Calculated properties

MgInP8 [P-1, triclinic]; r²SCAN; magnetization M: 0.00 μ_B/atom
BaZnPF [P4/nmm]; HSE; magnetization M: 0.00 μ_B/atom
Pd3InH [Pm-3m, cubic]; r²SCAN; magnetization M: 0.00 μ_B/atom
Rb9Tl7V8O28 [P3m1, trigonal]; r²SCAN; magnetization M: 0.00 μ_B/atom
Cr3O5 [C2/c]; r²SCAN+U; magnetization M: 1.00 μ_B/atom
Li5AlS4 [P21/m]; HSE; magnetization M: 0.00 μ_B/atom
AlPS [Pnma, orthorhombic]; BEEF-vdW; magnetization M: 0.00 μ_B/atom
Tl2Ac2CdSe5 [P3m1, trigonal]; r²SCAN; magnetization M: 0.00 μ_B/atom
MgGa2GeN4 [I-42m, tetragonal]; HSE; magnetization M: 0.00 μ_B/atom
SrPdN [P42/mmc, tetragonal]; rev-vdW-DF2; magnetization M: 0.00 μ_B/atom
K2TlPb [I-42m]; r²SCAN+rVV10; magnetization M: 0.00 μ_B/atom
Ti2TaB4 [Imm2]; r²SCAN; magnetization M: 0.00 μ_B/atom
Cs2NaLi5S4 [Cm, monoclinic]; r²SCAN; magnetization M: 0.00 μ_B/atom
Zr3Nb2Si3C [Pc]; r²SCAN; magnetization M: 0.00 μ_B/atom
Sr2Cu2Se [R-3m, rhombohedral]; r²SCAN; magnetization M: 0.00 μ_B/atom
AgI2Cl [Cmc21, orthorhombic]; r²SCAN+rVV10; magnetization M: 0.00 μ_B/atom
LaRuSiH [P4/nmm]; r²SCAN; magnetization M: 0.00 μ_B/atom
Na2CaZrO4 [P1, triclinic]; r²SCAN; magnetization M: 0.00 μ_B/atom
Tl2C2O4 [P21/c, monoclinic]; r²SCAN+rVV10; magnetization M: 0.00 μ_B/atom
Hf2Si2SeS [P4mm]; r²SCAN; magnetization M: 0.00 μ_B/atom
Zn2CoMoO6 [R3]; r²SCAN+U; magnetization M: 0.00 μ_B/atom
K3NaB3N3 [P3]; r²SCAN; magnetization M: 0.00 μ_B/atom
TeCl2 [P21/m, monoclinic]; r²SCAN+D4; magnetization M: 0.00 μ_B/atom
HgI4 [P-4m2]; r²SCAN+rVV10; magnetization M: 0.00 μ_B/atom
Pd2ZrIn [Fm-3m]; r²SCAN; magnetization M: 0.00 μ_B/atom
Sc2WO6 [Pbcn, orthorhombic]; r²SCAN; magnetization M: 0.00 μ_B/atom
PtSc6Br10 [P-1, triclinic]; r²SCAN+rVV10; magnetization M: 0.00 μ_B/atom
K4TiO4 [P-43m, cubic]; HSE; magnetization M: 0.00 μ_B/atom
ThPaPt2 [P21/c, monoclinic]; GGA-PBEsol; magnetization M: 0.00 μ_B/atom
Ba15Be4O12Te7 [R-3m, rhombohedral]; r²SCAN; magnetization M: 0.00 μ_B/atom
Hf2TaTc2Ir [P4/mmm, tetragonal]; GGA-PBEsol; magnetization M: 0.00 μ_B/atom
CsCl-type LaTl; r²SCAN; magnetization M: 0.00 μ_B/atom